Calculated properties

Crystal  System  Method  Remark  Lower bound on log10 of the ratio of uptake rates, Cu(111) to SiOCH, at 150 °C  Lower bound on log10 of the ratio of uptake rates, Cu(111) to SiOCH, at 250 °C  Lower bound on log10 of the ratio of uptake rates, Cu(111) to SiOCH, at 350 °C  Upper end of the range of log10(rate on Cu(111) / rate on SiOCH) for uptake at 150 °C  Upper end of the range of log10(rate on Cu(111) / rate on SiOCH) for uptake at 250 °C  Upper end of the range of log10(rate on Cu(111) / rate on SiOCH) for uptake at 350 °C
uncovered Cu(111) compared with a SiOCH surrogate, methylated amorphous SiO2 carrying 2.8 Si-bound CH3 and 1.4 OH per nm²  initial uptake of bis(ethylcyclopentadienyl)ruthenium after the inhibitor hexafluoroacetylacetone (enol) (100 Pa; a full layer wherever it stays), precursor at 10 Pa  transition-state theory on optB88-vdW//r2SCAN+rVV10 (no better than guessing on published processes)  r2SCAN+rVV10 missed its lab check on sticking probabilities; first steps on ideal surfaces, not a film's selectivity; one patch of a glass that a learned potential made; the limits are for a further step that takes 1 s or no time; the slab may have a lower form; this approach missed its lab check on selectivity; uptake on Cu(111) may be too high; uptake on SiOCH may be too high  0.8  9.8  7.6  4.5  13.2  10.4